[PBE] PdCo3Fe4 [Im-3m]: mean density of states in a window of roughly ±0.2 eV centred on E_F = 1.011 states/eV per atom, spin polarization near the Fermi level = -70.70 %, maximum local spin moment = 2.757 μ_B
[LDA] TaTiN2 [P3m1]: mean density of states in a window of roughly ±0.2 eV centred on E_F = 0.708 states/eV per atom, average band velocity magnitude at E_F = 2.813 10⁵ m/s
[TPSS] BaPd2PAs [P4/mmm], +3% biaxial strain in the (001) plane, other dimensions held (remark: doubtful): mean density of states in a window of roughly ±0.2 eV centred on E_F = 0.317 states/eV per atom
[PBEsol] TaZn3 [Pm-3m]: mean density of states in a window of roughly ±0.2 eV centred on E_F = 0.312 states/eV per atom, average band velocity magnitude at E_F = 5.953 10⁵ m/s
[optB88-vdW] WTi2Si2Ge4 [C2]: mean density of states in a window of roughly ±0.2 eV centred on E_F = 0.305 states/eV per atom
[r2SCAN+D3(BJ)-ATM] Ga2S2Se [P-3m1]: mean density of states in a window of roughly ±0.2 eV centred on E_F = 0.142 states/eV per atom
[LDA] SrSiCS, 2D form (remark: doubtful): mean density of states in a window of roughly ±0.2 eV centred on E_F = 0.452 states/eV per atom
[PBEsol] HfZrGe2Si2 [C2], -1.5% uniaxial strain along [001]: mean density of states in a window of roughly ±0.2 eV centred on E_F = 0.308 states/eV per atom, E_strain = 3.589 meV per atom, σ_uniaxial (tensile > 0) = -4.479 GPa
[revTPSS] PbWS2Te2 [P3m1]: mean density of states in a window of roughly ±0.2 eV centred on E_F = 0.564 states/eV per atom
[PBE] CrSi [P213]: mean density of states in a window of roughly ±0.2 eV centred on E_F = 1.011 states/eV per atom, spin polarization near the Fermi level = 11.60 %, maximum local spin moment = 0.443 μ_B
[r2SCAN] MoSnS4, 2D form: mean density of states in a window of roughly ±0.2 eV centred on E_F = 0.357 states/eV per atom
[r2SCAN] AuPt3 [Cmmm]: mean density of states in a window of roughly ±0.2 eV centred on E_F = 1.084 states/eV per atom
[PBEsol] NbWAl6 [P4/mmm]: mean density of states in a window of roughly ±0.2 eV centred on E_F = 0.418 states/eV per atom
[AM05] CuAg [P3m1], -0.75% biaxial strain in the (11-20) plane: mean density of states in a window of roughly ±0.2 eV centred on E_F = 0.289 states/eV per atom, average band velocity magnitude at E_F = 11.15 10⁵ m/s
[PBEsol] Ni2PClBr2, sheet, +3% uniaxial strain in its plane, at right angles to a shortest lattice vector: mean density of states in a window of roughly ±0.2 eV centred on E_F = 0.416 states/eV per atom, spin polarization near the Fermi level = 7.31 %, maximum local spin moment = 0.754 μ_B, uniaxial stress as force per unit width (positive for tension) = 1.540 N/m
[optB86b-vdW] Al2IrCo [P4/mmm]: mean density of states in a window of roughly ±0.2 eV centred on E_F = 0.320 states/eV per atom, average band velocity magnitude at E_F = 3.895 10⁵ m/s, spin polarization near the Fermi level = 19.29 %, maximum local spin moment = 0.276 μ_B
[vdW-DF-C09] Al2NiTi [Pmc2_1], on the lattice of TiPtAl2: mean density of states in a window of roughly ±0.2 eV centred on E_F = 0.808 states/eV per atom
[LDA] TiPtSe4 [P2/m], on the lattice of NbPtSe4 (remark: doubtful): mean density of states in a window of roughly ±0.2 eV centred on E_F = 0.296 states/eV per atom
[PBEsol+D3] copper gallium oxide (CuGaO2) [R3m], +2.25% uniaxial strain along [11-20]: mean density of states in a window of roughly ±0.2 eV centred on E_F = 0.339 states/eV per atom
[r2SCAN] Ni4GeSi3 [Pm], +1.6% biaxial strain in the (001) plane: mean density of states in a window of roughly ±0.2 eV centred on E_F = 0.265 states/eV per atom
[revPBE] L10 titanium aluminide: mean density of states in a window of roughly ±0.2 eV centred on E_F = 0.908 states/eV per atom, average band velocity magnitude at E_F = 3.667 10⁵ m/s
[GFN1-xTB (tight binding)] Ge3C [P-4m2], +3.6% shear strain between [100] and [001]: mean density of states in a window of roughly ±0.2 eV centred on E_F = 0.061 states/eV per atom, E_strain = 3.663 meV per atom, shear stress σ_s = 1.785 GPa
[LDA] gallium telluride (GaTe) [P6_3/mmc], on the lattice of GaSe: mean density of states in a window of roughly ±0.2 eV centred on E_F = 0.051 states/eV per atom
[r2SCAN+rVV10] TaHfSe4 [P-3m1]: mean density of states in a window of roughly ±0.2 eV centred on E_F = 0.365 states/eV per atom
[LDA] Ti2Hf2CN3 [Pmm2]: mean density of states in a window of roughly ±0.2 eV centred on E_F = 0.372 states/eV per atom
[r2SCAN+rVV10] Ti3LiS6 [P-3m1]: mean density of states in a window of roughly ±0.2 eV centred on E_F = 0.341 states/eV per atom
[PBEsol] Cd2ZnN2 [I4/mmm], -1.5% uniaxial strain along [110]: mean density of states in a window of roughly ±0.2 eV centred on E_F = 0.096 states/eV per atom, E_strain = 0.818 meV per atom, σ_uniaxial (tensile > 0) = -1.209 GPa
[r2SCAN] Ba2NbSnO6 [P4/mmm] (remark: doubtful): mean density of states in a window of roughly ±0.2 eV centred on E_F = 0.116 states/eV per atom
[PBEsol] IrMnB2P2 [P1], at 2 GPa (remark: doubtful: the cells may differ in a second way, such as a distortion that only some of them made, so their differences needn't come from the stated change): mean density of states in a window of roughly ±0.2 eV centred on E_F = 0.151 states/eV per atom
[r2SCAN] antiperovskite InLa3N, -3% biaxial strain in the (001) plane: mean density of states in a window of roughly ±0.2 eV centred on E_F = 0.443 states/eV per atom, E_strain = 25.09 meV per atom, mean in-plane stress σ_∥ (positive = tensile) = -5.167 GPa
[PBEsol] Ba2Hf2P3Cl3 [P-6m2], -1.5% biaxial strain in the (0001) plane: mean density of states in a window of roughly ±0.2 eV centred on E_F = 0.270 states/eV per atom, E_strain = 3.260 meV per atom, mean in-plane stress σ_∥ (positive = tensile) = -1.275 GPa
[PBE] NiPtSi [F-43m], at 20 GPa: mean density of states in a window of roughly ±0.2 eV centred on E_F = 0.559 states/eV per atom, average band velocity magnitude at E_F = 7.122 10⁵ m/s